| crystal | symmetry | system | functional | remark | result |
|---|---|---|---|---|---|
| MgHfPt2Bi2 | I-42d | (110) surface, 6.8 Å film | PET-OMat-S (machine-learned potential) | - | specific surface energy 0.95 J m-2 |
| K4NaAt5 | R-3m | (11-20) surface, 10.0 Å film | PBEsol | - | ionization potential (IP) 5.25 eV |
| potassium dimolybdate (K$_{2}$Mo$_{2}$O$_{7}$) | P$\bar{1}$, #2 | - | TASK | - | theoretical max. energy gap near E$_{F}$ 4.400 eV; theoretical E$_{LUMO}$ − E$_{HOMO}$ 4.400 eV |
| FeCa$_{3}$O | Pm$\bar{3}$m, #221 | - | r2SCAN-L | - | near-Fermi-level density of states (DOS, window half-width ≈ 0.4 eV) 1.276 states/eV per atom; spin polarization P close to the Fermi level -60.89 %; max. atomic spin moment m$_{s}$ 2.769 μB |
| Al$_{2}$NiPt | - | film with its surfaces parallel to the (110) planes, thickness of about 8 Å, with substitution of the outermost Al by Ga | HSE06 | - | work function φ 4.80 eV |
| Cu$_{3}$LaP$_{2}$ | C2/m, #12 | (100) facet, t$_{film}$ = 19.8 Å | HISS | - | work function φ 3.50 eV |
| B20 RuGe | - | - | r2SCAN | - | heat of formation -0.27 eV atom⁻¹ |
| BiSc$_{2}$Se | R3m, #160 | - | PBEsol | - | wavenumber of the lowest-lying optical phonon at the Brillouin zone centre (negative if imaginary) 98.24 cm-1 |
| ZrPdSb | Pnma | neutral Pd vacancy, 24-atom cell | r2SCAN+SOC | - | near-Fermi-level density of states (DOS, window half-width ≈ 0.4 eV) 0.479 states/eV per atom |
| Zr5Ti3N4 | Pmm2 | neutral O interstitial, 36-atom cell, from the pure elements | LDA | doubtful: it includes the strain energy of another functional's geometry | formation energy -5.45 eV |
| AgCs$_{4}$I$_{3}$ | Cmmm, #65 | copper replacing silver (Cu$_\text{Ag}$), 1-in-4 replacement | DD-RSH-CAM | - | theoretical max. energy gap near E$_{F}$ 3.619 eV; theoretical E$_{LUMO}$ − E$_{HOMO}$ 3.619 eV |
| Al$_{4}$Ga$_{2}$N$_{5}$P | P3m1, #156 | neutral phosphorus on the aluminum site (P$_\text{Al}$) (site 4 of 4), 36-atom supercell | r2SCAN | - | mean radial shift ⟨Δr⟩ of the defect's first neighbours (negative if inward) 0.113 Å; largest displacement of a host atom 0.628 Å |
| Pt$_{5}$P$_{2}$ | C2/c, #15 | (001) facet, t$_{film}$ = 3.7 Å | PBEsol | - | specific surface energy 1.64 J m-2 |
| D0a Ni$_{3}$Mo | - | (001) facet, t$_{film}$ = 13.2 Å | HSE06 | - | work function φ 4.42 eV |
| Ca$_{2}$SrO$_{3}$ | P$\bar{3}$m1, #164 | (10$\bar{1}$0) facet, t$_{film}$ = 6.0 Å | HSE06 | - | specific surface energy 1.85 J m-2 |
| cotunnite HfO2 | Pnma | - | HSE06 | - | 589 nm extinction coefficient 0.000 |